Task: estimate the r2SCAN on r2SCAN+rVV10 geometries result for Zr_Al at the 180° (10-10) domain wall in wurtzite AlN (IDB* boundary (zigzag), defect carrying charge +1, sheet density of one defect per 185 Å², wall translated with a flat profile) (remark: not checked against measurements).
Answer: DW migration barrier, defect-free, same wall area 6.017 eV

Task: estimate the PBEsol on r2SCAN+rVV10 geometries result for Mg substituting for Ti with an associated O vacancy at the (100) 180° domain wall in the tetragonal phase of BaTiO3 (a and b fixed to the SrTiO3 lattice, charge state 0, defect pair at (0.5, 0.5, 0.5) and (0.5, 0.5, 0) in the nonpolar parent cell, wall area 65 Å² per pair, wall kept planar during motion) (remark: not checked against measurements).
Answer: DW migration barrier, defect-free, same wall area 0.307 eV

Task: estimate the PBEsol on r2SCAN+rVV10 geometries result for Bi substituting for Pb at the 180° domain wall on (100) in tetragonal PbTiO3 (a and b constrained to SrTiO3 substrate values, total defect charge q = +1, defect at x, y, z = (0, 0, 0) in the non-polar parent phase cell, one per 65 Å² of wall area, no bowing or kinks during wall motion) (remark: not checked against measurements).
Answer: DW migration barrier, defect-free, same wall area 0.317 eV

Task: estimate the r2SCAN on r2SCAN+rVV10 geometries result for La impurity replacing Zr at the 180° DW on (010) in the polar o-phase (Pca2_1) of ZrO2 (unflipped tetragonal distortion, zero polar-layer shift across the wall, q = -1, defect at x = 0, y = 0, z = 0 of the nonpolar parent cell, areal density 1/(54 Å²) on the wall, wall migration with oxygen remaining in the same tetrahedral hole) (remark: not checked against measurements).
Answer: DW migration barrier, defect-free, same wall area 0.056 eV

Q: What does HSE06 on r2SCAN+rVV10 geometries give for Gd impurity replacing Hf at the 180° DW on (010) in the polar o-phase (Pca2_1) of HfO2 (with the tetragonal pattern reversed and the polar layers in register, which is locally Pbca, charge -1, defect at (0, 0, 0) of the non-polar parent's cell, one defect per 53 Å² of wall, wall moving with oxygen staying in its cation tetrahedron) (remark: not checked against measurements)?
A: The DW migration barrier, defect-free, same wall area is 1.934 eV.

Task: estimate the r2SCAN+rVV10 result for H⁺ bonded to O at the 180° (10-10) domain wall in wurtzite ZnO (IDB* boundary (zigzag), defect carrying charge +1, sheet density of one defect per 101 Å², wall translated with a flat profile) (remark: not checked against measurements).
Answer: DW migration barrier, defect-free, same wall area 1.500 eV

Q: What does HSE06 on r2SCAN+rVV10 geometries give for a vacancy–impurity pair (Al vacancy, O on the N site) at the 180° (21-30) domain wall in wurtzite-phase AlN (IDB* wall with one kink per 2.5 unit cells, moving by kink propagation, q = -2, defect sites (0.333, 0.667, 0) and (-0.333, 0.333, 0) in the non-polar parent cell, wall area per defect 82 Å²) (remark: not checked against measurements)?
A: The DW migration barrier, defect-free, same wall area is 1.011 eV.

Task: estimate the HSE06 on r2SCAN+rVV10 geometries result for Si impurity replacing Hf at the 180° DW on (010) in the polar o-phase (Pca2_1) of Hf0.5Zr0.5O2 (with the tetragonal pattern kept and the polar layers in register, cations ordered in planes that alternate along c, at -2% biaxial strain across the polar axis, charge 0, defect at (0, 0, 0) of the non-polar parent's cell, one defect per 53 Å² of wall, wall moving with oxygen staying in its cation tetrahedron) (remark: not checked against measurements).
Answer: DW migration barrier, defect-free, same wall area 0.098 eV

Q: What does PBEsol on r2SCAN+rVV10 geometries give for La in place of Hf at the 180° domain wall on (110) in polar orthorhombic (Pca21) Hf0.5Zr0.5O2 (with the tetragonal pattern reversed and the polar layers in register, cations ordered in planes that alternate along c, charge -1, defect at (0, 0, 0) of the non-polar parent's cell, one defect per 74 Å² of wall, wall moving with oxygen crossing the cation plane) (remark: not checked against measurements; depends on the cell's width)?
A: The DW migration barrier, defect-free, same wall area is 0.256 eV.

Task: estimate the LDA on r2SCAN+rVV10 geometries result for Hf in place of Ga at the 180° domain wall on (21-30) in wurtzite GaN (an IDB* with a kink every 2½ cells, whose step moves those kinks, charge +1, one defect per 87 Å² of wall) (remark: not checked against measurements).
Answer: DW migration barrier, defect-free, same wall area 1.146 eV

Task: estimate the r2SCAN+rVV10 result for Al impurity replacing Hf at the 180° DW on (010) in the polar o-phase (Pca2_1) of HfO2 (with the tetragonal pattern reversed and the polar layers in register, which is locally Pbca, at +1% biaxial strain across the polar axis, charge -1, defect at (0, 0, 0) of the non-polar parent's cell, one defect per 53 Å² of wall, wall moving with oxygen crossing the cation plane) (remark: not checked against measurements).
Answer: DW migration barrier, defect-free, same wall area 0.860 eV

Task: estimate the HSE06 on r2SCAN+rVV10 geometries result for Zr impurity replacing Hf at the 180° DW on (100) in the polar o-phase (Pca2_1) of HfO2 (unflipped tetragonal distortion, zero polar-layer shift across the wall, q = 0, defect at x = 0.5, y = 0, z = 0.5 of the nonpolar parent cell, areal density 1/(51 Å²) on the wall, wall migration with oxygen remaining in the same tetrahedral hole) (remark: not checked against measurements; depends on the cell's width).
Answer: DW migration barrier, defect-free, same wall area 0.337 eV